- Al24B7N32Ni (P1): r²SCAN incompressibility 205 GPa
- GeIn8O28Si7 (Cm): r2SCANh calculated band gap E_g 4.47 eV
- ordered GeSe0.5S0.5 (Pmc21): HSE06+D3 net magnetic moment μ 0.00 Bohr magnetons per atom
- LaO12Y7 (C2/c): r²SCAN separation between the STH level and the top of the valence band 1.71 eV, self-trapping energy E_ST of a hole 0.564 eV
- MgSeO4 (magnesium selenate) (Cmcm): r²SCAN mass density 3.84 g/cm3, ΔE vs. competing phases -65 meV per atom, cohesive energy 4.15 eV/atom
- InO6Y3 (R-3): DD-r2SCANH with spin-orbit coupling offset of the lowest direct gap above the band gap computed with DD-r²SCANH 0.16 eV
- arsenopyrite-type AsRuS(001) surface: r2SCAN+rVV10 specific surface energy 1.51 J/m²
- Al2Se6Zn3 (R3): a learned potential, on slabs that it relaxed and DFT didn't area-weighted surface energy of the Wulff shape (MLIP-relaxed slabs, no DFT relaxation) 0.68 J/m², percentage area of the dominant form in the equilibrium habit, from slabs optimised with a machine-learned interatomic potential and not DFT 24 %, Wulff shape flatness (MLIP-relaxed slabs, no DFT relaxation) 1, Wulff shape elongation (MLIP-relaxed slabs, no DFT relaxation) 1.18, Wulff shape sphericity (MLIP-relaxed slabs, no DFT relaxation) 0.962
- Mo26Ga (Im-3m), no spin: r²SCAN atomic volume 15.6 Å3/atom
- Al2Hf3Pd3(10-10) surface (P63/mcm): the study of adsorption in the RPA (on RPBE's orbitals and structures) RPA site-preference energy of CO (top minus best other site) 0.42 eV, random-phase approximation (RPA) energy of atop-bound H minus that at its lowest-energy alternative site 0.46 eV
- SSe2TeZn4 (I-42m): the Wannier-Mott model (on r2SCAN's masses and permittivity) (remark: by the Wannier-Mott model) calculated excitonic binding energy entering the optical bandgap 0.03 eV
- GeSnTe3 (P21/c): r²SCAN shear modulus μ 11 GPa, Young's modulus E 26 GPa
- MgNa6O24P4Si2Ti3 (P1): r²SCAN formation enthalpy -2.75 eV/atom
- Cs2ZrO3 (cesium zirconate) (Cmcm): r2SCAN+rVV10 incompressibility 51 GPa
- Mn3Te4Zn(331) surface (P-43m): r2SCAN+rVV10 specific surface energy 0.55 J/m²
- half-Heusler hafnium nickel tin: r2SCAN+rVV10 formation enthalpy -0.70 eV/atom
- In31MoS32Te16 (Cm): r2SCAN+rVV10 incompressibility 20 GPa
- Rb2V3O8 (P4bm): r2SCAN+rVV10 (remark: the magnetic order is undecided) largest atomic magnetic moment 0.61 μB, saturation magnetisation μ_0M_s 0.05 T, FM stabilisation energy against the most favourable competing order 0.0 meV per magnetic atom
- MgHfO3 (magnesium hafnate) (R3c): HSE calculated lowest direct bandgap 6.93 eV, mass density 7.32 g/cm3, ΔE vs. competing phases 29 meV per atom
- LiPdCdIn (F-43m): r²SCAN formation enthalpy -0.49 eV/atom
- Ca4Sb2Te (I-42d): an optimally tuned hybrid (PBE-based, with a spin-orbit correction) calculated difference between the minimum direct gap and the fundamental gap with the optimally tuned hybrid functional 0.25 eV
- NaNb15N16 (Fmm2): r²SCAN incompressibility 313 GPa
- Cu6Zn3Sn3Se4S8 (Cm): r²SCAN net magnetic moment μ 0.00 Bohr magnetons per atom
- AgInTe3Zn(130) surface (C2221): r2SCAN+rVV10 specific surface energy 0.40 J/m²
- P2SSc3 (Immm): r²SCAN net magnetic moment μ 0.00 Bohr magnetons per atom
- cubic dicalcium stannide (Fm-3m): r²SCAN net magnetic moment μ 0.00 Bohr magnetons per atom
- Nb4VS8 (P63/mmc): r²SCAN incompressibility 87 GPa
- Ag7Al8Cd16CuS32 (I-42m): r2SCANh calculated band gap E_g 2.06 eV
- In3Te4 (R-3m): r2SCAN+rVV10 shear modulus μ 17 GPa, Young's modulus E 43 GPa
- BBaF2GaO3 (P63/m): DD-r2SCANH with spin-orbit coupling calculated band gap E_g 9.37 eV
- Ba3O8Ti3 (C2/m): r2SCAN, for its lowest face surface energy γ 0.86 J/m², Φ 2.27 eV
- Hf5MnRu4 (P4/mmm): r²SCAN incompressibility 199 GPa